Formula & Case & Method & Remark & Result \\
\hline
Na interstitial in a-WSi$_2$ & relaxed from the largest voids, site-averaged & r²SCAN & not checked against measurements; a learned potential made the glass & solution energy (against bulk Na) 0.83 eV \\
gaseous ZnCl(OAc) & name: (acetato)chlorozinc & binary-encounter-Bethe (BEB) theory on G0W0 levels//ωB97X-D3(BJ) & not checked against measurements & electron energy at the peak of the ionization cross section 90 eV \\
Mg diffusion along the fcc Rh Σ3[1$\bar{1}$0](112) STGB & - & RPBE & the same calculation in r2SCAN missed its lab check & activation energy including any defect formation (along [1-10]) 2.32 eV; activation energy including any defect formation (along [11-1]) 2.42 eV; activation energy in the easiest direction minus the bulk's -0.99 eV; activation energy in the easiest direction minus the bulk's, plus the segregation energy -1.19 eV \\
monoclinic Hf$_{0.5}$Zr$_{0.5}$O$_2$ (P21/c) alloyed with Sc and W at 12.5% and 6.25% of the metal sites, respectively & cell and ions relaxed to zero stress, single Hf$_{13}$Zr$_{13}$Sc$_4$W$_2$O$_{64}$ SQS cell & DFT-LDA & not checked against measurements & energy relative to the polar Pca21 phase -54.2 meV per formula unit \\
an O vacancy with added 2 H near the interface of SiO2 on the polar faces of GaN & 0.7 Å into the amorphous SiO2 from interface 1, the Ga face, (0001), of GaN against SiO2 & HISS & one site in one model; the passivant doesn't stay bonded at the defect; the same calculation in HSE06 missed its lab check & transition level above valence band of GaN (+4/+2) 0.88 eV \\
non-crystalline In–Ga–Zn oxide with [In]:[Ga]:[Zn] = 1:3:6 & O atom (bonded to 1 In and 2 Zn; 3.31 Å from the defect) at interstitial H (charge +1; as a hydroxyl; nearest metals Zn at 2.5 Å, Zn at 2.5 Å, Zn at 2.6 Å, Ga at 3.1 Å and In at 3.6 Å) & HSE06 on r2SCAN geometries & such values missed their lab check; a learned potential made the glass; includes a lasting rearrangement of the glass & quadrupole coupling C_Q of ¹⁷O 4.99 MHz \\
interstitial H in the near-interface region of the HfO$_2$/In-terminated InAs(001) system & 7.1 Å into the InAs from interface 2, the lower cation-terminated (001) face of InAs against HfO2, bonded to 1 As at charge +1, bonded to 1 In at charge -1, Fermi level at the VBM of InAs, against H2 molecules & HSE & one site in one model; its depth differs with its charge; not checked against measurements & formation energy (charge +1) 0.42 eV; formation energy (charge -1) 2.19 eV \\
Ge(110), with one H on each top Ge atom, after adsorbing 8.8 H per nm² & reaction H(g) → H(surface), 1.36 nm² cell & r2SCAN+rVV10 & this method missed its lab check on metals; a rebuilt layer, which a real surface needn't reach & mean reaction energy (from zero up to this coverage) -2.14 eV \\